Simulation summary

An O atom (bonded to 1 In, 1 Ga and 2 Zn; 3.64 Å from the defect) at an O vacancy holding one H (charge -1; as H on metal; the missing O was bonded to 1 In and 3 Zn; nearest metals Zn at 2.0 Å, Zn at 2.2 Å, In at 2.2 Å, Zn at 2.4 Å and Zn at 3.2 Å) in In-Ga-Zn oxide (amorphous, 2:1:3 metal atomic ratio) was studied in LAK on r2SCAN geometries (remark: such values missed their lab check; a learned potential made the glass; it may ionize in a larger cell; metals trap two of the electrons, and in HSE06 such forms are almost never as stable as charge +1), where its quadrupole coupling C_Q of ¹⁷O equals -2.15 MHz.
N on the O site paired with N on the O site (N_O–N_O) in rutile germanium oxide (charge +1, spin 1/2, about C1 symmetry, nucleus: O with 3 Ge at 1.85 to 1.93 Å, 2.43 Å from the atom with the most spin) was studied in DD-PBE0 on HSE06 geometries (remark: this charge is never the stable one), where its isotropic ¹⁷O hyperfine coupling a equals -9.49 MHz, its axial ¹⁷O hyperfine coupling b (A∥ = a + 2b) equals -4.38 MHz, its quadrupole coupling eQVzz/h of ¹⁷O equals 7.62 MHz and its net spin on the atom (in its Voronoi cell) equals 0.022 electrons.